First-principles data

formula	case	method	WBI(Ga–F, forming)
first transition state in the aqueous cleavage of the Ga-O bond of Ga(OH)2(H2O)-OZn(OH)(H2O)2 (a cluster model of an oxide of In, Ga, Zn or Sn, such as IGZO or ITO) by HF with H3O⁺	3 further explicit waters, etchant at 1 mol/L, its parts already together, a path on which the metal first binds the new group; at this point: Ga-F forms	ωB97M-V/SMD//B3LYP-D4	0.15